* Hf-O bond breaking by HF2⁻(aq) in HfO2 modeled as a Hf(OH)3-OHf(OH)3 cluster, 6 further explicit waters, etchant at 1 mol/L, a path on which the metal first binds the new group: LC-ωPBE-D3(BJ)/SMD//B3LYP-D4 (remark: this method missed its lab check; the change with temperature is unreliable; the metal has fewer neighbors than in many solids, so may react far more easily than its film; the metal may hold too few waters; ωB97M-V's barriers on metals are below measured ones; forms with a further bridge, which can be much lower, were left out) log10 of the per-bond transition state theory rate in s⁻¹ at 80 °C in 1 M etchant 4.3
* InGaZnO4 in a low-density amorphous state at 5.53 g/cm³, Ga atom (neighbours O at 1.81, 1.82, 1.85 and 1.86 Å; nearest metal Ga at 3.08 Å; 3.98 Å from the defect) at an O vacancy holding one H (charge 0; as H on metal; the missing O was bonded to 1 Ga and 2 Zn; nearest metals Zn at 1.6 Å, Zn at 1.8 Å, Ga at 2.2 Å, Zn at 3.3 Å and Ga at 3.3 Å): r2SCAN (remark: not checked against measurements; a learned potential made the glass; this method's Ga and In couplings were 30 to 70% too small in two measured radicals; the isotropic part lacks core polarization; this form is never the stable one in HSE06) a_iso for ⁶⁹Ga 91.2 MHz, principal hyperfine parameter A_ii(⁶⁹Ga), smallest by absolute value 87.7 MHz, gallium-69 principal hyperfine parameter A of intermediate magnitude 87.9 MHz, principal value of A(⁶⁹Ga) with the largest magnitude 97.9 MHz
* B on Ta's site in amorphous Ni50Ta50, mean over sites: r2SCAN (remark: a learned potential made the glass) Bader charge of B -1.14 e, volume of the Bader basin of B 11.7 Å^3, magnetic moment per B atom 0 Bohr magnetons, minimum interatomic distance to B 2.12 Å
* polar orthorhombic (Pca21) Hf0.5Zr0.5O2 with Y on 12.5% of the cation sites and compensating vacancies on 3.12% of the O sites, (001) film at -2% biaxial strain, one quasi-random Hf14Zr14Y4O62 cell, uniform polarization reversal with oxygen crossing the cation planes, through Pbcm: r2SCAN+rVV10 (remark: this method missed its lab check; real films switch at far lower fields) intrinsic coercive field from max. dE/dP along the path, forward switching 23.3 MV/cm, theoretical intrinsic coercivity from the steepest slope of the polarization-reversal path, backward 29.9 MV/cm
* RhSi (space group Pnma), Br interstitial (Br_i), most stable site, Br taken from Br2 gas: PBEsol on rescaled r2SCAN geometries (remark: not checked against measurements; the lowest interstitial has a host atom off its site, which may take a high barrier to reach; the small cell strains the interstitial, raising its energy) solution energy E_sol excluding zero-point energy 5.66 eV, ZPE-corrected solution energy (ZPE from r2SCAN) 5.68 eV
* amorphous mixed oxide of indium, gallium and zinc in the atomic proportions 2:2:1, O atom (neighbours Zn at 1.90 Å (which has 3 O), In at 2.05 Å (5 O), Zn at 2.09 Å (4 O)), defect-free, quenched sample 7, 1 eV broadening, energy scale calibrated to ZnO's measured peak: r2SCAN with half a core hole (remark: such values missed their lab check; a learned potential made the glass) X-ray absorption onset E_onset at the O K edge (0.25 Mb criterion) 530.81 eV, spectral centroid E_c of the oxygen K-edge absorption in the range 528 to 548 eV 538.43 eV, E_peak (O K-edge XAS, peak 1 of 4) 533.3 eV, O K-edge photoabsorption peak location (no. 2 of 4) 536.2 eV, oxygen K-edge NEXAFS peak position (3rd peak out of 4) 538.9 eV, O K-edge XANES peak energy (peak 4 of 4) 545.2 eV
* tetragonal P42/nmc ZrO2 with Si and Ce substituting 6.25% and 6.25% of the cations, respectively, stress-free, one quasi-random Zr28Si2Ce2O64 cell: r2SCAN+rVV10 effective coordination number of cerium 7.4, mean bond length around Ce 2.296 Å
* layered hexagonal (held flat) GaN with Be on 8.33% of the cation sites and Hf on 8.33% of the cation sites, stress-free, one quasi-random Ga40Be4Hf4N48 cell: r2SCAN+rVV10 average Bader charge per Ga atom 1.69 e, average Bader charge per Be atom 1.74 e, average Bader charge per Hf atom 2.37 e, average Bader charge per N atom -1.75 e
* surface reaction SiH3Cl(ads) → SiH2Cl(ads) + H(ads) on ScSi(010) with mixed Sc/Si termination (c < a < b): r2SCAN+rVV10//rev-vdW-DF2 (remark: not checked against measurements) reaction energy for separately adsorbed reactants and products -0.54 eV
* S on Si's site with added H near the interface of SiO2 on Si(001) (model 3), 3.7 Å into the Si from interface 1: HSE06 (remark: one site in one model; one charge is only metastable; this method missed its lab check) Fermi energy relative to the Si VBM at which charge states +1 and 0 are equally stable 1.19 eV, Fermi energy relative to the Si VBM at which charge states 0 and -1 are equally stable 1.25 eV
* beta-N4Si3 (space group P63/m), Rh interstitial (Rh_i), charge 0, spin 1/2, about C1 symmetry, nucleus: Si with 4 N at 1.73 to 1.75 Å, 3.18 Å from the atom with the most spin: r2SCAN on HSE06 geometries atomic spin population (Voronoi partitioning) 0.000 electrons
* a-In-Ga-O (cation ratio In:Ga = 1:1), O atom (bonded to 3 Ga; 3.45 Å from the defect) at an O vacancy (charge +2; the missing O was bonded to 1 In and 2 Ga; nearest metals In at 2.2 Å, Ga at 2.4 Å, Ga at 2.8 Å, In at 2.9 Å and In at 3.4 Å): LAK on r2SCAN geometries (remark: such values missed their lab check; a learned potential made the glass; includes a lasting rearrangement of the glass) electric quadrupole coupling constant C_Q of the O-17 nucleus 4.29 MHz
* amorphous mixed oxide of indium, gallium and zinc in the atomic proportions 3:1:1, O atom (bonded to 3 In and 1 Zn at 1.93 to 2.20 Å), defect-free, quenched sample 6: LAK on r2SCAN geometries (remark: such values missed their lab check; a learned potential made the glass) electric quadrupole coupling constant C_Q of the O-17 nucleus 2.33 MHz
* hydroxylated α-Al2O3(0001) surface with 15.3 nm⁻² of bridging OH, reaction O-H* + InMe2(dmp) → O-InMe(dmp)* + CH4 (first ligand exchange; dmp = 3-dimethylaminopropyl), 1.37 nm² cell: RPBE//r2SCAN+rVV10 (remark: r2SCAN+rVV10 missed its lab check on barriers) activation barrier (largest energy increase from a minimum to a saddle) 1.46 eV, E_TS relative to the separated reactants 1.87 eV, reverse activation barrier E_a,r with respect to the adsorbed products 1.71 eV, overall activation energy (maximum energy increase from any state to any later state, including desorption) 1.87 eV
* Si(100)-(2×1), with one Cl on each dimer atom, Si atom (in Cl2Si; bonded to 2 Cl, and to Cl and Si of the surface) of reacted SiCl2 (turned into Cl3Si (with Cl from the slab, on Si)), coverage 0.85 per nm²: HSE06 ΔSCF on r2SCAN+rVV10 geometries (remark: not checked against measurements; other products may be lower) Si 2p3/2 binding energy shift relative to Si bonded to 2 Cl in gas-phase SiCl2 -1.61 eV
* amorphous Cu50Ta50 with one added Ga atom, relaxed from the largest voids, mean over sites: RPBE on r2SCAN geometries (remark: the same calculation in r2SCAN missed its lab check; a learned potential made the glass; single hops understate the barrier to diffusion) smallest single-jump activation barrier 0.79 eV
* free-standing (011) slab of polar orthorhombic (Pca21) HfO2 with 8 cation layers, polar axis c, with 3 H2O taken up on each face per 37 Å² cell: r2SCAN on r2SCAN+rVV10 geometries (remark: the same calculation in r2SCAN+rVV10 missed its lab check; includes the effect of the field from its faces' net charge; the bare film is only metastable) reaction energy per H2O taken up by the bare film (negative if exothermic) -1.453 eV
* Ru (space group P63/mmc), W_Ru + C_i defect complex, 96-site supercell, 4.54 Å apart, sharing 1 host neighbour, C beside 6 Ru: r2SCAN change in total relaxation volume on association of the two defects 0.0 Å^3, maximum host-atom displacement 0.12 Å, Bader charge on W 0.88 e, d_min(W-Ru) 2.60 Å, distance of the tungsten atom from its nominal lattice position 0.04 Å, Bader charge on C -0.84 e
* fluorinated anatase TiO2(001), with 4.7 terminal F per nm², after adsorbing 4.7 HF per nm², 1.28 nm² cell: HSE06//r2SCAN+rVV10 (remark: a rebuilt layer, which a real surface needn't reach) shift of the vacuum level from the unmodified surface, relative to the potential deep in the slab -0.70 eV
* amorphous mixed oxide of indium, gallium and zinc in the atomic proportions 1:4:1, O atom (bonded to 1 In and 3 Ga; 3.20 Å from the defect) at interstitial H (charge -1; as a hydroxyl; nearest metals Ga at 2.4 Å, Ga at 2.7 Å, In at 2.8 Å, In at 3.0 Å and Ga at 3.1 Å): HSE06 on r2SCAN geometries (remark: such values missed their lab check; a learned potential made the glass; metals trap two of the electrons, and in HSE06 such forms are almost never as stable as charge +1) electric quadrupole coupling constant C_Q of the O-17 nucleus 2.73 MHz
* slab model of the monoclinic ZrO2 (-111) surface (P21/c, free-standing, 6 cation layers), bare, doped with 2 Dy for Zr and 1 O vacancy per 44 Å² cell, dopants in the second cation layer: one-shot HSE06 on r2SCAN+rVV10 orbitals and geometries (remark: not checked against measurements; includes a move of the O vacancy to the surface) solution energy per Dy, taking up bixbyite Dy2O3 and giving off monoclinic ZrO2 0.162 eV per Dy
* β-Ga2O3 (space group C2/m), C interstitial (C_i), with the pure elements as reservoirs: HSE06 (remark: a lower state may be missing; not checked against measurements) defect formation energy of the -2 charge state for E_F at the valence band edge 12.85 eV
* bare (10-10) face of AlN, C atom (bonded to 2 F, and to N and Al of the surface) of intact adsorbed CF2, coverage 1.08 per nm²: r2SCAN on r2SCAN+rVV10 geometries (remark: at best metastable, as a reacted form is lower) C Bader charge (ground state) 0.93 e, C Bader charge (core-hole state, incl. hole charge) 0.38 e, gain in QTAIM electron population of the adsorbate due to the core hole (exaggerates the charge transfer) 0.75
* the reaction Mo((CH3)3CN)2(NH3)* → Mo((CH3)3CN)2* + NH3* on Mo/N-terminated β-Mo2N(001): rev-vdW-DF2 (remark: this method puts whole depositions too far uphill; the program warned about an electronic state) reaction energy for separately adsorbed reactants and products -0.76 eV
* a Ga vacancy near the interface of Al2O3 on In0.5Ga0.5As(110), 1.0 Å into the In0.5Ga0.5As from interface 1, the upper (110) face of In0.5Ga0.5As against Al2O3, at a site bonded to 3 As + 1 O, Fermi level at the VBM of In0.5Ga0.5As, against α-Ga: HSE06 (remark: one site in one model; includes a wider rearrangement of the stack; the carrier is trapped on other atoms nearby; a hybrid's energy for a metal is a doubtful reference; not checked against measurements) ΔE_f, charge state -2 3.33 eV
* gaseous Cu(NH2)(acac), name: (acetylacetonato)(amido)copper: G0W0@ωB97X-D3(BJ)//ωB97X-D3(BJ) (remark: not checked against measurements) E_B of occupied level 37 (numbered from the HOMO, degenerate levels grouped) 22.6 eV, E_B of occupied level 38 (numbered from the HOMO, degenerate levels grouped) 23.9 eV, E_B of occupied level 39 (numbered from the HOMO, degenerate levels grouped) 24.6 eV, E_B of occupied level 40 (numbered from the HOMO, degenerate levels grouped) 25.4 eV, E_B of occupied level 41 (numbered from the HOMO, degenerate levels grouped) 26.0 eV, E_B of occupied level 42 (numbered from the HOMO, degenerate levels grouped) 31.4 eV
* hydroxylated α-cristobalite SiO2(101) with 4.9 single silanols per nm², reaction O-Fe(C5H5)* + H2O → O-Fe(OH)* + CpH (co-reactant's ligand exchange; following O-H* + FeCp2 → O-Fe(C5H5)* + CpH; the grafted Fe is bonded to one O and one OH of the surface), 1.63 nm² cell: r2SCAN+rVV10 zero-point contribution to the activation energy from an intermediate -0.12 eV, ZPE correction to the apparent activation barrier, measured from the separated reactants -0.03 eV, zero-point vibrational contribution to ΔE_ads in the pre-reaction state 0.12 eV, zero-point correction to ΔE_rxn, from the separated reactants to the separated products 0.02 eV
* GaN, Ca atom occupying a Ga lattice site (Ca_Ga), charge 0, spin 1/2, about Cs symmetry, nucleus: Ga with 4 N at 1.94 to 1.96 Å, 3.4 Å from the atom with the most spin, mean of 2 alike: HSE06 (remark: the isotropic part lacks core polarization) isotropic hyperfine parameter a(⁶⁹Ga) -5.34 MHz, axial hyperfine coupling constant b of ⁶⁹Ga (with A∥ = a + 2b) 0.44 MHz
* 4H-CSi (space group P63mc), Rh atom occupying a Si lattice site (Rh_Si), 4H polytype, charge -1, spin 1, on the hexagonal site of Si, about Cs symmetry, nucleus: C with 4 Si at 1.87 to 1.89 Å, 4.77 Å from the atom with the most spin, mean of 2 alike: r2SCAN on HSE06 geometries (remark: the ground state is unsure; in a test radical the isotropic part was over 25% off the all-electron value) isotropic HFCC for ¹³C 9.99 MHz, dipolar ¹³C hyperfine coupling constant T (A∥ = a_iso + 2T) 0.83 MHz
* B2Ta (space group P6/mmm), Pd atom occupying a B lattice site (Pd_B): RPBE on r2SCAN geometries (remark: not checked against measurements) dissolution energy of Pd with elemental bulk Pd and B as reference states 1.91 eV
* Ge, H–C complex (H_i–C_Ge), at the measured lattice, charge 0, C3v symmetry, local vibrational mode: the highest of 4, mainly a stretch of C-H: PBEsol harmonic wavenumber for a supercell of 64 lattice sites with single-k-point sampling 2599 1/cm
* nitrided SiO2 on the polar faces of 4H-SiC, Si atom (bonded to 4 C at 1.86 to 1.95 Å; 2.5 Å from the defect's centre; 0.7 Å into the 4H-SiC from the interface at the Si face (0001) of 4H-SiC) at interstitial H (charge 0; spin moment 1 μB; 1.1 Å into the amorphous SiO2 from the interface at the Si face (0001) of 4H-SiC) in a stack: PBEsol ΔSCF on HSE06 geometries (remark: atoms' shifts narrowly missed their lab check; one small model of the interface; the mean of any spin-split line; the frozen core made Si's shifts 12% too large in test molecules) E_B(Si 2p) − ⟨E_B⟩(Si 2p inside defect-free 4H-SiC) -0.04 eV